[r2SCAN meta-GGA] RhB (space group Pnma): mean Rh Bader volume = 12.9 Å³, mean B Bader volume = 6.5 Å³
[r2SCAN meta-GGA] Ca2IrAuN (space group P4/mmm): mean Ca Bader volume = 13.0 Å³, mean Ir Bader volume = 25.1 Å³, mean Au Bader volume = 32.4 Å³, mean N Bader volume = 12.0 Å³
[r2SCAN meta-GGA] Ba3IrZn2 (space group Pnma): mean Ba Bader volume = 34.7 Å³, mean Ir Bader volume = 32.8 Å³, mean Zn Bader volume = 34.1 Å³
[r2SCAN meta-GGA] HfAgGa (space group P-6m2): mean Hf Bader volume = 15.6 Å³, mean Ag Bader volume = 19.9 Å³, mean Ga Bader volume = 17.9 Å³
[r2SCAN meta-GGA] Pd4AgAu (space group Cmmm): mean Pd Bader volume = 15.4 Å³, mean Ag Bader volume = 14.7 Å³, mean Au Bader volume = 17.8 Å³
[r2SCAN+rVV10] TlH2SCl (space group Pmma): mean Tl Bader volume = 32.1 Å³, mean H Bader volume = 6.0 Å³, mean S Bader volume = 31.1 Å³, mean Cl Bader volume = 31.8 Å³
[r2SCAN+rVV10] HgCdTeSe (space group R3m): mean Hg Bader volume = 28.3 Å³, mean Cd Bader volume = 23.6 Å³, mean Te Bader volume = 39.1 Å³, mean Se Bader volume = 35.1 Å³
[r2SCAN meta-GGA] Nb6IrAu (space group Pm-3): mean Nb Bader volume = 15.4 Å³, mean Ir Bader volume = 23.7 Å³, mean Au Bader volume = 22.7 Å³
[r2SCAN+U] CrP3O9 (space group P-6c2): mean Cr Bader volume = 7.6 Å³, mean P Bader volume = 2.8 Å³, mean O Bader volume = 16.0 Å³
[r2SCAN meta-GGA] Y5Rh6Zn (space group Immm): mean Y Bader volume = 14.0 Å³, mean Rh Bader volume = 23.4 Å³, mean Zn Bader volume = 14.9 Å³
[r2SCAN+U] NaAlVF6 (space group P-31c): mean Na Bader volume = 8.3 Å³, mean Al Bader volume = 3.0 Å³, mean V Bader volume = 11.0 Å³, mean F Bader volume = 14.6 Å³
[r2SCAN meta-GGA] ZrNiZn5 (space group P4/mmm): mean Zr Bader volume = 14.7 Å³, mean Ni Bader volume = 14.2 Å³, mean Zn Bader volume = 16.0 Å³
[r2SCAN meta-GGA] LaSc2Ni9 (space group P63/mmc): mean La Bader volume = 18.8 Å³, mean Sc Bader volume = 10.7 Å³, mean Ni Bader volume = 13.7 Å³
[r2SCAN meta-GGA] LaRh2PtB (space group P4/mmm): mean La Bader volume = 18.1 Å³, mean Rh Bader volume = 17.4 Å³, mean Pt Bader volume = 19.6 Å³, mean B Bader volume = 6.9 Å³
[r2SCAN meta-GGA] UMn4P2 (space group P42/mnm): mean U Bader volume = 20.1 Å³, mean Mn Bader volume = 12.3 Å³, mean P Bader volume = 18.1 Å³
[r2SCAN meta-GGA] GdRh2B2C (space group I4/mmm): mean Gd Bader volume = 15.7 Å³, mean Rh Bader volume = 16.3 Å³, mean B Bader volume = 5.5 Å³, mean C Bader volume = 14.9 Å³
[r2SCAN+rVV10] Mg5SnBr12 (space group C2/m): mean Mg Bader volume = 6.0 Å³, mean Sn Bader volume = 22.2 Å³, mean Br Bader volume = 37.2 Å³
[r2SCAN+rVV10] CsPbAlSe3 (space group Cmcm): mean Cs Bader volume = 39.5 Å³, mean Pb Bader volume = 25.4 Å³, mean Al Bader volume = 6.8 Å³, mean Se Bader volume = 41.1 Å³
[r2SCAN meta-GGA] ZrIr (space group P21/m): mean Zr Bader volume = 12.9 Å³, mean Ir Bader volume = 23.3 Å³
[r2SCAN+rVV10] C13H12Cl2N4OS (space group P-1): mean C Bader volume = 8.8 Å³, mean H Bader volume = 6.0 Å³, mean O Bader volume = 16.9 Å³, mean N Bader volume = 13.0 Å³, mean S Bader volume = 26.0 Å³, mean Cl Bader volume = 29.6 Å³
[r2SCAN+rVV10] C2H8N2O3Pt (space group P212121): mean N Bader volume = 13.4 Å³, mean H Bader volume = 3.8 Å³, mean Pt Bader volume = 23.6 Å³, mean C Bader volume = 6.3 Å³, mean O Bader volume = 14.8 Å³
[r2SCAN meta-GGA] Sr6CdSn(BO3)6 (space group R-3): mean Sr Bader volume = 16.5 Å³, mean Cd Bader volume = 14.5 Å³, mean Sn Bader volume = 9.7 Å³, mean B Bader volume = 1.5 Å³, mean O Bader volume = 14.8 Å³
[r2SCAN meta-GGA] BaCa3Al8 (space group R3m): mean Ba Bader volume = 25.7 Å³, mean Ca Bader volume = 14.9 Å³, mean Al Bader volume = 24.7 Å³
[r2SCAN meta-GGA] La4Ag2N (space group P21/m): mean La Bader volume = 29.2 Å³, mean Ag Bader volume = 39.4 Å³, mean N Bader volume = 16.5 Å³